Compound  Symmetry  Functional  Result
monoclinic Na3Cr2PaTe6  C2/m, #12  r2SCAN+rVV10  modulus of the Cr atomic spin moment with SO coupling 3.65 μ_B; modulus of the Pa atomic spin moment with SO coupling 0.69 μ_B; total ms (with SOC) 7.95 μB per formula unit
orthorhombic Ba2MnS4  Pnma, #62  r2SCAN+rVV10  normalized volume derivative of the magnetic moment, (V/M)(dM/dV) 0.21; bulk modulus B 42.3 GPa